DFT results

Within rev-vdW-DF2, the reaction Ti(N(CH3)2)3(Cp)* + H* → Ti(N(CH3)2)2(Cp)* + HN(CH3)2* on N/Ti-terminated TiN(100) is found to have a Ti-N separation at the saddle point for the dissociating bond of 2.24 angstrom, a N-H bond length in the transition state (forming bond) of 1.46 angstrom, a ν_imag of the transition state (magnitude, slab frozen) of 767 1/cm, a transition-state net Bader charge of the adsorbate of -0.09 e and a zero-point vibrational energy correction to the forward reaction barrier of 0.05 eV.